First-principles data

Compound; Symmetry; Method; Density [g/cm³]; Mean distance to the nearest neighbour [Å]; Lattice constant a [Å]; Lattice constant c [Å]; Mean distance from the As site to its first shell of neighbours [Å]
NaAs3; R-3m, rhombohedral; PBEsol; 3.112; 2.447; 5.147; 17.29; 2.249